CuGa3O5 (#164) / DFT-r2SCAN / theoretical smallest direct gap: 1.37 eV